{"formula": "one Ru atom on free-standing graphene with a six-atom hole (one ring) whose 6 rim atoms are replaced by O", "xc": "r²SCAN+rVV10", "remark": "not checked against measurements; the atom falls into the opening, which then holds it; a hop in from further out wasn't calculated", "activation energy for penetration of the sheet from the site where it lands [eV]": 0.00}
{"formula": "Cu single atom on a free-standing 1H-MoS2 monolayer with a single O-for-S substitution in the top S layer", "xc": "rev-vdW-DF2 on r²SCAN+rVV10 geometries", "remark": "not checked against measurements", "penetration barrier from above, relative to the landing site [eV]": 4.41, "energy barrier for penetration through the sheet from below, measured from the landing site [eV]": 4.47}
{"formula": "one Rh atom on free-standing graphene with a single C vacancy, at 2% biaxial tension", "xc": "rev-vdW-DF2 on r²SCAN+rVV10 geometries", "remark": "not checked against measurements; leaving the opening costs more", "activation energy for penetration of the sheet from the site where it lands [eV]": 2.88}
{"formula": "Al adatom on freestanding perfect graphene, biaxially stretched by 6%", "xc": "rev-vdW-DF2 on r²SCAN+rVV10 geometries", "remark": "not checked against measurements", "activation energy for penetration of the sheet from the site where it lands [eV]": 6.15}
{"formula": "one In atom on free-standing monolayer h-BN with a six-atom hole (one ring) whose 6 rim atoms each carry one H", "xc": "RPBE on r²SCAN+rVV10 geometries", "remark": "not checked against measurements", "activation energy for penetration of the sheet from the site where it lands [eV]": 1.43}
{"formula": "one Mn atom on free-standing pristine monolayer 1T-SnS2", "xc": "HSE06+rVV10 on r²SCAN+rVV10 geometries", "remark": "not checked against measurements; assumes that the spin changes freely", "activation energy for penetration of the sheet from the site where it lands [eV]": 2.95}
{"formula": "single Sn atom on freestanding GaSe monolayer with one Se vacancy in the top Se layer", "xc": "rev-vdW-DF2 on r²SCAN+rVV10 geometries", "remark": "not checked against measurements; may not be converged; a trap on the path costs more to leave; from below, a trap on the path costs more to leave; assumes that the spin changes freely", "penetration barrier from above, relative to the landing site [eV]": 1.97, "energy barrier for penetration through the sheet from below, measured from the landing site [eV]": 0.74}
{"formula": "one Ag atom on free-standing monolayer 1H-MoS2 with one S vacancy in the upper face", "xc": "RPBE on r²SCAN+rVV10 geometries", "remark": "not checked against measurements", "penetration barrier from above, relative to the landing site [eV]": 6.40, "energy barrier for penetration through the sheet from below, measured from the landing site [eV]": 5.20}
{"formula": "one Rh atom on free-standing monolayer 1H-MoSe2 with a vacancy of one Mo and three of its Se neighbours (cut from the upper face)", "xc": "r²SCAN+rVV10", "remark": "not checked against measurements; leaving the opening costs more", "penetration barrier from above, relative to the landing site [eV]": 0.77, "energy barrier for penetration through the sheet from below, measured from the landing site [eV]": 0.77}
{"formula": "one Co atom on free-standing pristine monolayer 1T-PtSe2", "xc": "HSE06+rVV10 on r²SCAN+rVV10 geometries", "remark": "not checked against measurements", "activation energy for penetration of the sheet from the site where it lands [eV]": 0.89, "E_b for penetration through the sheet, from the most stable site [eV]": 1.09}
{"formula": "single Ni atom on freestanding GaS monolayer with one S vacancy in the top S layer", "xc": "rev-vdW-DF2 on r²SCAN+rVV10 geometries", "remark": "not checked against measurements; a trap on the path costs more to leave; from below, a trap on the path costs more to leave", "penetration barrier from above, relative to the landing site [eV]": 1.57, "energy barrier for penetration through the sheet from below, measured from the landing site [eV]": 0.43}
{"formula": "single Mg atom on Se-deficient freestanding monolayer 1H-MoSe2, one Se atom removed from the top surface", "xc": "RPBE on r²SCAN+rVV10 geometries", "remark": "not checked against measurements; assumes that the spin changes freely", "penetration barrier from above, relative to the landing site [eV]": 4.19, "energy barrier for penetration through the sheet from below, measured from the landing site [eV]": 3.07}
{"formula": "Sr adatom on a free-standing 1H-MoS2 monolayer with a V_S2 column vacancy (top and bottom S of the same column missing)", "xc": "rev-vdW-DF2 on r²SCAN+rVV10 geometries", "remark": "not checked against measurements", "activation energy for penetration of the sheet from the site where it lands [eV]": 6.93}
{"formula": "Mo adatom on freestanding perfect graphene, biaxially stretched by 6%", "xc": "RPBE on r²SCAN+rVV10 geometries", "remark": "not checked against measurements; assumes that the spin changes freely", "activation energy for penetration of the sheet from the site where it lands [eV]": 4.25}
{"formula": "one Re adatom on unsupported graphene with a double vacancy whose 4 dangling bonds are each capped by one H", "xc": "r²SCAN+rVV10", "remark": "not checked against measurements; a trap on the path costs more to leave; the highest hop lies on one face, not in the crossing; assumes that the spin changes freely; leaving the opening costs more", "activation energy for penetration of the sheet from the site where it lands [eV]": 0.36}
{"formula": "Fe adatom on a free-standing 1T-HfSe2 monolayer containing a single top-layer Se vacancy", "xc": "rev-vdW-DF2 on r²SCAN+rVV10 geometries", "remark": "not checked against measurements; assumes that the spin changes freely", "penetration barrier from above, relative to the landing site [eV]": 0.59, "energy barrier for penetration through the sheet from below, measured from the landing site [eV]": 1.17}